{"compound": "bare NiSi(010), in the setting Pnma, whose b is the shortest axis", "system": "RuO4 adsorbed, 1.13 nm² cell, gas at 10 Pa", "method": "transition-state theory on optB88-vdW//r²SCAN+rVV10", "remark": "not checked against measurements; the adsorbed molecule has a nearly broken bond; the slab has a lower form", "lg θeq for molecular adsorption at 250 °C, with no reactions considered": 0.0}
{"compound": "In-Ga-O in the amorphous phase (In:Ga at. ratio 1:1)", "system": "Ga atom (bonded to 4 O; 3.79 Å from the defect) at an O vacancy holding one H (charge +1; as H on metal; the missing O was bonded to 3 In and 1 Ga; nearest metals Ga at 1.8 Å, In at 2.3 Å, In at 2.4 Å, Ga at 3.2 Å and In at 3.3 Å)", "method": "HSE06 on r²SCAN geometries", "remark": "such values missed their lab check; a learned potential made the glass", "⁷¹Ga QCC (C_Q) [MHz]": 30.5}
{"compound": "a-InGaZnO4 (low density, 4.75 g/cc)", "system": "Ga atom (neighbours O at 1.84, 1.86 and 1.88 Å; H at 1.58 Å; nearest metal Ga at 3.22 Å; 1.58 Å from the defect) at an O vacancy holding one H (charge -1; as H on metal; the missing O was bonded to 2 In and 1 Ga; nearest metals Ga at 1.6 Å, In at 2.3 Å, Ga at 3.3 Å, In at 3.6 Å and In at 3.7 Å)", "method": "LAK ΔSCF on r²SCAN geometries", "remark": "not checked against measurements; a learned potential made the glass; metals trap two of the electrons, and in HSE06 such forms are almost never as stable as charge +1; without the cell's charged background, about 0.2 eV higher per unit of positive charge", "ΔBE(Ga 2p) relative to the Ga mean in the defect-free film [eV]": -0.11}
{"compound": "δ-Ni2Si(010) / 4 atomic planes of hcp Ru(0001) / δ-Ni2Si(010) junction", "system": "stack listed bottom to top, 2:11:2 surface unit cells, maximum strain 2.3%, twist between close-packed rows of successive crystals 1° then 1°", "method": "DFT (r2SCAN)", "remark": "this method missed its lab check; an idealized interface", "work of adhesion (W_adh) of the upper Ni2Si to the Ru interlayer [J/m^2]": 4.26}
{"compound": "P21/c HfO2 co-doped with 6.25% La and 6.25% Gd on the cation sublattice, charge-compensated by vacancies on 3.12% of O sites", "system": "relaxed lattice parameters and positions (zero stress), one Hf28La2Gd2O62 SQS, no configurational averaging", "method": "r²SCAN+rVV10", "average clamped static dielectric constant": 18.5, "lowest eigenvalue of the clamped static dielectric tensor": 15.7, "intermediate principal clamped static permittivity ε^S": 19.4, "highest principal static k value at fixed strain": 20.5}
{"compound": "single gas-phase pair of neutral S and Re atoms", "system": "lowest-energy state found, with respect to the isolated atoms", "method": "scalar-relativistic Hartree-Fock", "remark": "not checked against measurements", "interaction energy at a separation of 0.6 Å [eV]": 913.3, "interaction energy at a separation of 0.7 Å [eV]": 541.7, "interaction energy at a separation of 0.8 Å [eV]": 333.3, "interaction energy at a separation of 0.9 Å [eV]": 207.5}
{"compound": "the aqueous equilibrium [Au(H2O)4]³⁺ + C2H3O2⁻ ⇌ [Au(C2H4O2)(OH)(H2O)2]²⁺ + H2O", "system": "ligand, in any protonation state: acetate", "method": "r²SCAN-D4/SMD//B3LYP-D4 with no outer waters", "remark": "the same calculation in ωB97M-V/SMD missed its lab check; the method's mean absolute error on like measurements is 8.8 log units", "common logarithm of the equilibrium binding constant at 25 °C": 30.2}
{"compound": "single gas-phase pair of neutral N and Cd atoms", "system": "lowest-energy state found, separate α and β spatial orbitals", "method": "scalar-relativistic r²SCAN", "⟨S^2⟩ at 1.6 Å separation": 0.79, "⟨S^2⟩ at 1.8 Å separation": 3.77, "⟨S^2⟩ at 2 Å separation": 3.77, "⟨S^2⟩ at 2.2 Å separation": 3.78}